According to r2SCAN+rVV10, trisilylamine adsorbed on clean AlN(10-10) (coverage 1.08 per nm², intact) (remark: at best metastable, as a reacted form is lower in r2SCAN+rVV10) has a shortest H-Al bond length between adsorbate and surface of 1.90 Å, a largest change in d(Si–H) from the free to the adsorbed molecule of 0.042 Å and a largest change in d(Si–N) from the free to the adsorbed molecule of -0.021 Å.